Calculated properties

compound & space group & case & theory & remark & formation energy [eV/atom] & observed \\
\hline
bixbyite In$_2$O$_3$ & Ia-3 & - & r²SCAN & doubtful: it includes the strain energy of another functional's geometry & -1.9 & formation enthalpy -925.79 kJ/mol (cubic, 298.15 K) \\
Rb$_3$As$_5$O$_9$ & P31m & - & GGA-PBE & - & -1.4 & - \\
K4AlTaCl12 & R-3m & - & LAK & doubtful: it includes the strain energy of another functional's geometry & -2.0 & - \\
Au$_2$As$_2$S$_3$TeSe$_2$ & Cm & - & PET-OMAD-S (machine-learned potential) & - & 0.0 & - \\
GaAlO3 & R32 & R32 order with 71% unlike pairs & GGA-PBEsol & - & -2.5 & - \\
PdPt$_3$Te$_4$ & Cm & - & LDA & doubtful: it includes the strain energy of another functional's geometry & -0.3 & - \\
chalcopyrite LiInSe$_2$ & I-42d & - & GGA-PBEsol & doubtful: it includes the strain energy of another functional's geometry & -0.8 & - \\
ScZnAlO$_4$ & R3m & - & MACE-MPA-0 (machine-learned potential) & - & -2.9 & - \\
InGa$_5$As$_3$Sb$_3$ & Cm & - & PBE+D3 & - & -0.2 & - \\
Ba$_5$V$_3$Mn$_2$O$_{15}$ & P-3m1 & - & PBE+U & - & -2.7 & - \\
Ag6AlBi & Pmm2 & - & LDA & - & 0.0 & - \\
In$_5$Ga$_2$P$_4$As$_3$ & R3m & - & GGA-PBE & - & -0.2 & - \\
Tl$_2$YAuCl$_6$ & Fm-3m & - & GGA-PBEsol & doubtful: it includes the strain energy of another functional's geometry & -1.2 & - \\
AgCu$_2$Sb & P3m1 & - & PBE+D3(BJ) & doubtful: it includes the strain energy of another functional's geometry & 0.2 & - \\
fluorite ZrO$_2$ & - & - & GGA-PBE & - & -3.4 & ZrO2 (baddeleyite, P21/c): formation enthalpy -1097.5 kJ/mol (298.15 K) \\
LiAgCl2 & P4/mmm & - & vdW-DF & - & -1.4 & - \\